DFT results

r²SCAN+rVV10 run on substrate-free Hf0.5Zr0.5O2 film 6 cation layers thick, cut parallel to the (110) plane of the tetragonal P42/nmc crystal, indices based on a 3.6 × 3.6 × 5.2 Å unit cell, alternating Hf/Zr layers, 2 extra O (peroxo) per 26 Å² on each side (remark: not checked against measurements; it may have no barrier to the lower form; only metastable; the k-mesh can miss a band edge) finished: electron affinity from the bulk CBM, averaged over both surfaces = 3.67 eV
r²SCAN+rVV10 run on substrate-free ZrO2 film 8 cation layers thick, cut parallel to the (100) plane of the tetragonal P42/nmc crystal, reference cell for hkl: 3.6 × 3.6 × 5.2 Å, adsorbate loading per face: 1 NH3 per 37 Å² (remark: not checked against measurements; it may have no barrier to the lower form; sensitive to the arrangement of H; only metastable; the k-mesh can miss a band edge) finished: electron affinity from the bulk CBM, averaged over both surfaces = 1.75 eV